Simulation summary

According to DFT (PBEsol), tetragonal Al4AsS3 (space group I4/mmm) (+2.4% strain applied along the [001] axis) has a volume per atom of 17 Å3/atom. At the r2SCAN+SOC level, monoclinic Al5InSbAs5 (space group Cm) (remark: doubtful: it includes the strain energy of another functional's geometry) shows an E_mix (ref. In6SbAs5 and Al6SbAs5, both Cm) of 7.359 meV atom⁻¹. According to HISS+SOC, Sr4SeTe2S (space group Cmmm) has a volume per atom of 33 Å3/atom. According to DFT (PBEsol), tetragonal SrAg2S2 (space group I4_1/amd) has a second-order elastic constant C13 of 32.16 GPa, a second-order elastic constant C33 of 125.2 GPa, a second-order elastic constant C44 of 11.82 GPa, a ν_VRH of 0.327, an aggregate compressional wave velocity VP of 3.557 km s⁻¹ and a transverse wave speed cT in a polycrystalline solid of 1.804 km s⁻¹.